r²SCAN predicts that Sc3BiO4Se2 [Amm2] (remark: doubtful: it includes the strain energy of another functional's geometry) has an energy of mixing ΔE$_{mix}$ (reference states: Bi$_{2}$O$_{2}$Se and Sc$_{2}$O$_{2}$Se, both in space group I4/mmm) of 34.44 meV atom⁻¹.